| crystal | symmetry | case | theory | remark | result |
|---|---|---|---|---|---|
| Ge3SiC4 | P-6m2 | - | GFN1-xTB (tight binding) | doubtful: it relaxed to a cell whose proportions differ from the given one's by over 8% | CBM effective mass 0.58 mₑ |
| Zn3STe2 | P1, no. 1 | - | PET-OMat-S (machine-learned potential) | - | bulk modulus K 52 GPa |
| NiRuCu3 | Imm2, no. 44 | - | SevenNet-l3i5 (machine-learned potential) | - | formation energy 0.10 eV per atom |
| In2Al2NSb3 | Pmm2 | - | MS1 | - | formation energy -0.11 eV per atom |
| BaAs2O6 | C2/c, no. 15 | uniaxial strain ∥ [001]: -0.75% | DFT-r2SCAN | - | directional harmonic mean hole mass ⟨1/m_h*⟩⁻¹ 2.036 mₑ; strain energy per atom 0.397 meV per atom; axial stress under uniaxial loading (tensile positive) -1.022 GPa |
| NbW2Ge2Si4 | Fmm2, no. 42 | uniaxial strain ∥ [010]: -2.25% | DFT-HSE06 | - | calculated band gap 0.00 eV |
| FePtNi4 | C2/m, no. 12 | - | DFT-PBEsol | - | calculated band gap 0.00 eV |
| CaTi2O4 | Cmcm, no. 63 | applied [100]–[001] shear of +3% | PBEsol+DMFT | - | largest long-lived d-shell local moment in the paramagnetic state 0.226 μ_B; largest unscreened (instantaneous) d-shell local moment 1.335 μ_B; ratio of the quasiparticle effective mass to the band mass 1.448 |
| Cs3FeSe4 | I4/mmm | - | DFT-HSE06 | not the ground state | theoretical density 3.909 g/cm³; mean NN distance 2.855 Å; lattice parameter a 8.309 Å; c 9.480 Å; avg. 1NN shell distance (Se site) 2.329 Å |
| RbNa2Bi | Pmmn, no. 59 | - | WC | - | cell volume per atom 37.6 Å³/atom |
| CsK3S2 | P-4m2 | - | DFT-r2SCAN | - | cell volume per atom 37.0 Å³/atom |
| RuNi8 | I4/mmm, no. 139 | - | PBEsol+DMFT | - | largest long-lived d-shell local moment in the paramagnetic state 0.442 μ_B; largest unscreened (instantaneous) d-shell local moment 1.581 μ_B; ratio of the quasiparticle effective mass to the band mass 1.853 |
| Cs3RhF6 | R-3, no. 148 | - | mBJ | - | calculated E_g^dir 3.946 eV |
| HfZrNi4 | F-43m, no. 216 | - | optB86b-vdW | - | electronic density of states near the Fermi level (within about 0.2 eV) 0.880 states/eV per atom |
| Ti2GaN | P63/mmc, no. 194 | uniaxial strain ∥ [0001]: +1.5% | DFT-r2SCAN | - | electronic density of states near the Fermi level (within about 0.2 eV) 0.401 states/eV per atom; strain energy per atom 2.256 meV per atom; axial stress under uniaxial loading (tensile positive) 3.752 GPa |
| Ru3OsTe4Se4 | C2/m, no. 12 | - | DFT-r2SCAN | - | shortest Os–X distance (X in the first shell) 2.502 Å; longest Os bond length in the first coordination shell 2.608 Å |